orthorhombic Ti₂RuAl [Immm]
functional: DFT (PBEsol)
phonon-limited resistivity at 300 K: 41.5 μΩ cm

orthorhombic TaNb₂P₃ [Imm2]
functional: r²SCAN+rVV10
formation energy: -1.10 eV per atom

tetragonal Cd₂SeS [P4̄m2], 3 + 3 superlattice
functional: r²SCAN+D3(BJ)-ATM
calculated band gap: 1.23 eV

tetragonal SrTiSb [I4/mmm], +1% biaxial strain in the (110) plane
functional: HSE06 hybrid DFT
remark: without LO-TO splitting
highest zone-center phonon: 227 cm⁻¹

hexagonal HfNbN₂ [P6̄m2], 1 + 1 superlattice
functional: DFT (PBEsol)
resistivity from phonons at 300 K (in the basal plane): 32.67 μΩ cm
resistivity from phonons at 300 K (along c): 15.38 μΩ cm
electron-phonon coupling constant λ: 0.440
electrons' mean free path at 300 K: 6.081 nm

cubic CsAg₃Br₄ [Pm3̄m]
functional: r2SCAN meta-GGA
remark: doubtful: the cell and its end members may not have kept one structure
energy of mixing from AgBr and CsBr in the Fm-3m structure: 264.0 meV/atom

tetragonal Al₂SiSe [I4̄2d]
functional: DFT (PBEsol)
hole mass (harmonic mean over directions): 0.558 m_e
shear modulus (Hill average): 31.23 GPa
Young's modulus (Hill average): 80.43 GPa
elastic constant C11: 89.52 GPa
elastic constant C12: 51.43 GPa

orthorhombic ScInN₂ [Pmmn], -1% uniaxial strain along [001]
functional: DFT (PBEsol)
remark: without LO-TO splitting
highest zone-center phonon: 576 cm⁻¹

triclinic Mg₂Si₃GeO₁₀ [P1̄]
functional: r2SCAN meta-GGA
formation energy: -2.77 eV per atom

tetragonal Ti₂Co₃NiAl₆ [I4mm], at 1.5 GPa
functional: PET-OMAD-S (machine-learned potential)
lowest optical phonon at the zone centre (negative if imaginary): 151.7 cm⁻¹

NiCo4Pd [P2/m]
functional: PET-OMat-S (machine-learned potential)
lowest optical phonon at the zone centre (negative if imaginary): 93.91 cm⁻¹

orthorhombic Zr₂TiGeO₈ [C222]
functional: GW (G₀W₀@r²SCAN)
calculated smallest direct gap: 4.862 eV

CrPb2 [P6222]
functional: r²SCAN+SOC
remark: not the ground state
calculated band gap: 0.00 eV

ZnCdHg2Te4 [P-42m]
functional: DFT (PBEsol)
shear modulus (Hill average): 15.55 GPa
Young's modulus (Hill average): 41.67 GPa
elastic constant C11: 56.07 GPa
elastic constant C12: 37.31 GPa
elastic constant C13: 36.91 GPa
elastic constant C33: 55.39 GPa

orthorhombic InGa₃Al₂Sb₆ [C222]
functional: DFT (PBEsol)
hole mass (harmonic mean over directions): 0.071 m_e
shear modulus (Hill average): 28.42 GPa
Young's modulus (Hill average): 71.87 GPa
Poisson's ratio (Hill average): 0.264
Vickers hardness (empirical estimate): 4.291 GPa

tetragonal Cu₂CaGeTe₄ [I4̄2m], -1.6% biaxial strain in the (100) plane
functional: HSE06 hybrid DFT
lattice constant c: 11.20 Å
density: 5.143 g/cm³
mean distance to the nearest neighbour: 2.660 Å
shortest distance from Ge to its first shell of neighbours: 2.590 Å
longest distance from Ge to its first shell of neighbours: 2.590 Å
strain normal to the (100) plane: 2.051 %

tetragonal Ca₄BiSeSI [I4̄m2]
functional: LDA (VWN)
electron effective mass: 0.31 electron masses

PdSnTe4 [C2/m], on the lattice of PdSnSe4
functional: rev-vdW-DF2
remark: without LO-TO splitting
highest zone-center phonon: 222 cm⁻¹

cubic KSrHgP [F4̄3m]
functional: WC
calculated band gap: 0.81 eV

tetragonal Y₂SiS [P4/mmm]
functional: PET-OMAD-S (machine-learned potential)
elastic constant C44: 35.85 GPa
Poisson's ratio (Hill average): 0.249
longitudinal speed of sound in a polycrystal: 5.646 km/s
transverse speed of sound in a polycrystal: 3.263 km/s
elastic Debye temperature: 383.3 K

tetragonal BeAg₂GeS₄ [I4̄2m]
functional: PET-OMAD-S (machine-learned potential)
shear modulus (Hill average): 29.17 GPa
Young's modulus (Hill average): 77.32 GPa
elastic constant C11: 88.15 GPa
elastic constant C12: 60.89 GPa
elastic constant C13: 62.42 GPa
elastic constant C33: 125.0 GPa

tetragonal ScTaO₄ [I4₁/amd]
functional: r2SCAN meta-GGA
electron effective mass: 1.08 electron masses

tetragonal Na₂CdGeSe₄ [I4̄2m]
functional: r2SCAN meta-GGA
volume: 24.4 Å³ per atom

K2SiH6 [Fm-3m]
functional: HSE06 hybrid DFT
calculated band gap: 3.08 eV